Simulation summary

1. the reaction Ru(acac)2(CO)2* → Ru(acac)2(CO)* + CO* on Ru(0001) precovered with 1.9 acac per nm², 1.59 nm² cell, acac: acetylacetonate: RPBE//rev-vdW-DF2 (remark: the saddle has no imaginary mode on a rigid slab; the reactant is unbound in this method, so this means little) activation barrier from the adsorbed reactant 0.49 eV
2. SiBr* + * → Br* + Si* on Mo(110), with * a surface site: RPBE//rev-vdW-DF2 (remark: the saddle is mainly another motion than the bond's breaking) activation barrier from the adsorbed reactant 0.38 eV
3. surface reaction RhO(CH2CHCHCH2)_ads → Rh(CH2CHCHCH2)_ads + O_ads on single-crystal Rh(111): RPBE//rev-vdW-DF2 (remark: the saddle has no imaginary mode on a rigid slab; DFT didn't follow the whole path; the top lies below the separated reactants or products) activation barrier from the adsorbed reactant -0.05 eV
4. dissociation of adsorbed IrF into adsorbed Ir and F on Ir(111): rev-vdW-DF2 (remark: this method missed its lab check; the top lies below the separated reactants or products) activation barrier from the adsorbed reactant 1.37 eV
5. reaction Mo(OH)* → Mo* + OH* on Si-terminated tetragonal MoSi2(112): rev-vdW-DF2 (remark: this method missed its lab check; the saddle is mainly another motion than the bond's breaking) activation barrier from the adsorbed reactant 1.27 eV
6. elementary step SiH2OH* + * → SiHOH* + H* on tetragonal WSi2(112) with Si termination: RPBE//rev-vdW-DF2 activation barrier from the adsorbed reactant 0.49 eV
7. the reaction Al(C2H5)3* → Al(C2H5)2* + C2H5* on Al-terminated θ-CuAl2(001) precovered with 4.1 C2H5 per nm², 1.46 nm² cell: RPBE//rev-vdW-DF2 (remark: the surface itself rearranges; the layer rearranges into a higher form than its reference, and a lower one may exist; getting through the layer probably has a higher barrier; the reactant is unbound in this method, so this means little) activation barrier from the adsorbed reactant 1.45 eV
8. AlClF2* → AlF2* + Cl* on the Al-terminated Al3Ta(110) surface: r2SCAN+rVV10//rev-vdW-DF2 (remark: the same calculation in rev-vdW-DF2 missed its lab check) activation barrier from the adsorbed reactant 0.90 eV, energy of the transition state relative to the gas-phase reactant -1.80 eV
9. Mo(NH3)Cl5(ad) → Mo(NH3)Cl4(ad) + Cl(ad) on β-Mo2N(001) (Mo/N-terminated): optB88-vdW//rev-vdW-DF2 (remark: the same calculation in rev-vdW-DF2 missed its lab check; further bonds break past the saddle) activation barrier from the adsorbed reactant 0.68 eV
10. the reaction Co(CO)3* → Co(CO)2* + CO* on Co(0001): r2SCAN+rVV10//rev-vdW-DF2 (remark: the same calculation in rev-vdW-DF2 missed its lab check; a ligand is bound by another atom than usual; the program warned about an electronic state) activation barrier from the adsorbed reactant 0.31 eV
11. reaction Ir(Me-amd)* → Ir* + Me-amd* on Si-terminated IrSi(011) (axes b < a < c), Me-amd: N,N'-dimethylacetamidinate: rev-vdW-DF2 (remark: this method missed its lab check) activation barrier from the adsorbed reactant 0.87 eV
12. reaction Ni(CH2CHCH2)(Cp)* → Ni(CH2CHCH2)* + (Cp)* on Ni/Si-terminated NiSi(111) precovered with 2.6 Si per nm², 1.16 nm² cell: RPBE//rev-vdW-DF2 (remark: DFT didn't follow the whole path) activation barrier from the adsorbed reactant 0.98 eV, energy of the transition state relative to the gas-phase reactant 0.53 eV
13. elementary step SiF2N(CH3)2* → N(CH3)2* + SiF2* on Ni-terminated δ-phase Ni2Si(100) (b < a < c setting): rev-vdW-DF2 (remark: this method missed its lab check) activation barrier from the adsorbed reactant 1.24 eV
14. O2* dissociation to 2 O* on W(110): optB88-vdW//rev-vdW-DF2 (remark: the same calculation in rev-vdW-DF2 missed its lab check; it probably has a faster way to split; the saddle is mainly another motion than the bond's breaking) activation barrier from the adsorbed reactant 0.10 eV, energy of the transition state relative to the gas-phase reactant -1.55 eV